Calculated properties

Q: What does PBE+U give for Na2CaNiF7 in Ima2?
A: The atomic volume is 14.9 Å³/atom.

Q: What does DFT (PBE) give for CsDyMnSe$_3$ in Cmcm?
A: The atomic volume is 31.6 Å³/atom.

Task: estimate the PET-OMat-S (machine-learned potential) result for TiOBr2 in P4/mmm.
Answer: atomic volume 25.1 Å³/atom

Q: What does DFT (PBEsol) give for ordered Cd$_{0.2}$Zn$_{0.8}$O in Cm (+1.6% isotropic strain within the (001) plane)?
A: The atomic volume is 12.7 Å³/atom.

Q: What does DFT (PBEsol) give for InGaAlN3 in P3m1?
A: The atomic volume is 12.4 Å³/atom.

Q: What does DFT (r2SCAN) give for NbMoAl$_6$ in Cmmm?
A: The atomic volume is 15.3 Å³/atom.

Task: estimate the DFT (PBEsol) result for Hg5S4Se in R3m.
Answer: atomic volume 26.2 Å³/atom

Q: What does rVV10 give for Hf2Cd in I4/mmm?
A: The atomic volume is 22.1 Å³/atom.

Task: estimate the WC result for Cd$_2$InSbO$_2$ in I4/mmm.
Answer: atomic volume 18.5 Å³/atom

Task: estimate the PET-OMat-S (machine-learned potential) result for In$_3$BAs$_4$ in Pm (under uniaxial strain of +3% in the [010] direction).
Answer: atomic volume 25.5 Å³/atom

Q: What does rev-vdW-DF2 give for TlAl2CP in P4mm?
A: The atomic volume is 19.9 Å³/atom.

Q: What does rev-vdW-DF2 give for ordered PbS$_{0.25}$Se$_{0.25}$Te$_{0.5}$ in C2/m (under uniaxial strain of -0.75% in the [100] direction)?
A: The atomic volume is 32.3 Å³/atom.